Simulation summary

Calculations on a Ga atom (with a share of the trapped electrons; neighbours O at 1.89, 1.94 and 1.96 Å; nearest metal Ga at 2.55 Å; 1.41 Å from the defect) at an O vacancy (charge 0; the missing O was bonded to 3 Ga; nearest metals Ga at 1.4 Å, Ga at 1.7 Å, Ga at 2.8 Å, Ga at 3.1 Å and Ga at 3.3 Å) in amorphous indium gallium oxide with an atomic In:Ga ratio of 1:5 with r²SCAN (remark: such values missed their lab check; a learned potential made the glass; includes a lasting rearrangement of the glass; the sign means little, as η is near 1) yield a ⁷¹Ga NMR quadrupolar coupling parameter C_Q of 19.1 MHz and a ηQ of 0.89.
Calculations on a Ga atom (bonded to 6 O; 3.80 Å from the defect) at an O vacancy (charge 0; the missing O was bonded to 2 In, 1 Ga and 1 Zn; nearest metals In at 1.7 Å, Ga at 1.8 Å, Zn at 2.2 Å, In at 2.4 Å and In at 3.4 Å) in non-crystalline In–Ga–Zn oxide with [In]:[Ga]:[Zn] = 3:2:1 with r²SCAN (remark: such values missed their lab check; a learned potential made the glass) yield a ⁷¹Ga NMR quadrupolar coupling parameter C_Q of 14.6 MHz and a ηQ of 0.75.
With r²SCAN, we obtain for a Ga atom (with a share of the trapped electrons; neighbours O at 1.82, 1.87 and 1.99 Å; nearest metal In at 2.71 Å; 1.54 Å from the defect) at an O vacancy (charge 0; the missing O was bonded to 2 In and 1 Ga; nearest metals Ga at 1.5 Å, In at 1.7 Å, In at 2.5 Å, Ga at 2.8 Å and Zn at 3.1 Å) in non-crystalline In–Ga–Zn oxide with [In]:[Ga]:[Zn] = 2:3:1 (remark: such values missed their lab check; a learned potential made the glass) a ⁷¹Ga NMR quadrupolar coupling parameter C_Q of 21.6 MHz and a ηQ of 0.08.
Calculations on a Ga atom (bonded to 4 O; 2.89 Å from the defect) at an O vacancy with one H 2.6 Å away (charge -1; as H on metal; the missing O was bonded to 1 In and 2 Ga; the metals nearest to the vacant site are Ga at 1.4 Å, In at 1.9 Å, Ga at 2.1 Å, Zn at 3.1 Å and Ga at 3.4 Å) in amorphous In-Ga-Zn oxide (In:Ga:Zn = 1:4:1) with r²SCAN (remark: such values missed their lab check; a learned potential made the glass; metals trap two of the electrons, and in HSE06 such forms are almost never as stable as charge +1) yield a ⁷¹Ga NMR quadrupolar coupling parameter C_Q of 15.5 MHz and a ηQ of 0.69.
Calculations on a Ga atom (bonded to 5 O; 3.34 Å from the defect) at interstitial H (charge +1; as a hydroxyl; nearest metals Ga at 2.4 Å, Ga at 2.5 Å, Ga at 2.9 Å, Ga at 3.0 Å and Ga at 3.0 Å) in amorphous Ga-Zn oxide (Ga:Zn = 5:1) with HSE06 on r²SCAN geometries (remark: such values missed their lab check; a learned potential made the glass) yield a ⁷¹Ga NMR quadrupolar coupling parameter C_Q of 5.2 MHz.
Calculations on a Ga atom (with a share of the trapped electrons; neighbours O at 1.87, 1.89 and 1.90 Å; nearest metal Zn at 2.63 Å; 1.89 Å from the defect) at an O vacancy holding one H (charge -1; as H on metal; the missing O was bonded to 1 Ga and 3 Zn; nearest metals Zn at 1.6 Å, Zn at 1.8 Å, Ga at 1.9 Å, Zn at 2.0 Å and In at 3.4 Å) in amorphous InGaZnO4 with r²SCAN (remark: such values missed their lab check; a learned potential made the glass; metals trap two of the electrons, and in HSE06 such forms are almost never as stable as charge +1) yield a ⁷¹Ga NMR quadrupolar coupling parameter C_Q of -11.6 MHz and a ηQ of 0.40.
With LAK on r²SCAN geometries, we obtain for a Ga atom (bonded to 4 O; 3.67 Å from the defect) at an O vacancy with one H 2.4 Å away (charge -1; as H on metal; the missing O was bonded to 4 Ga; the metals nearest to the vacant site are Ga at 1.2 Å, Ga at 1.5 Å, Ga at 3.2 Å, Ga at 3.4 Å and Ga at 3.4 Å) in amorphous Ga2O3 (remark: such values missed their lab check; a learned potential made the glass; metals trap two of the electrons) a ⁷¹Ga NMR quadrupolar coupling parameter C_Q of 15.0 MHz.
Calculations on a Ga atom (bonded to 4 O; 3.48 Å from the defect) at interstitial H (charge +1; as a hydroxyl; nearest metals Ga at 2.3 Å, Ga at 2.5 Å, Ga at 2.5 Å, Ga at 2.7 Å and Zn at 2.8 Å) in amorphous Ga-Zn oxide (Ga:Zn = 2:1) with LAK on r²SCAN geometries (remark: such values missed their lab check; a learned potential made the glass; includes a lasting rearrangement of the glass) yield a ⁷¹Ga NMR quadrupolar coupling parameter C_Q of -11.1 MHz.
With r²SCAN with semicore states, we obtain for a Ga atom (bonded to 4 O at 1.83 to 1.86 Å) in non-crystalline In–Ga–Zn oxide with [In]:[Ga]:[Zn] = 1:2:1 (pristine structure from quench run 8) (remark: such values missed their lab check; a learned potential made the glass) a ⁷¹Ga NMR quadrupolar coupling parameter C_Q of 10.9 MHz.
With LAK on r²SCAN geometries, we obtain for a Ga atom (bonded to 4 O at 1.83 to 1.94 Å) in amorphous indium gallium oxide with an atomic In:Ga ratio of 1:2 (pristine structure from quench run 5) (remark: such values missed their lab check; a learned potential made the glass) a ⁷¹Ga NMR quadrupolar coupling parameter C_Q of -20.8 MHz.
With LAK on r²SCAN geometries, we obtain for a Ga atom (bonded to 5 O at 1.83 to 2.12 Å) in amorphous gallium zinc oxide with an atomic Ga:Zn ratio of 1:1 (pristine structure from quench run 3) (remark: such values missed their lab check; a learned potential made the glass) a ⁷¹Ga NMR quadrupolar coupling parameter C_Q of 14.3 MHz.
Calculations on a Ga atom (bonded to 5 O and 1 H; to 5 O without the defect; 1.73 Å from the defect) at interstitial H (charge -1; as H on metal; nearest metals Ga at 1.5 Å, Ga at 1.7 Å, Ga at 2.9 Å, In at 3.0 Å and In at 3.3 Å) in amorphous indium gallium oxide with an atomic In:Ga ratio of 1:1 with HSE06 on r²SCAN geometries (remark: such values missed their lab check; a learned potential made the glass; usually not the lowest form at this charge) yield a ⁷¹Ga NMR quadrupolar coupling parameter C_Q of -9.7 MHz.